DFT results

LaHg2 (P6/mmm), on the lattice of LaGa2 by r2SCAN => calculated bandgap 0.00 eV
wurtzite magnesium telluride, at 1 GPa by GW (G0W0 from PBE) => calculated bandgap 3.86 eV [experiment: MgTe (β, wurtzite, P63mc) at ambient pressure: band gap = 3.49 eV (direct)]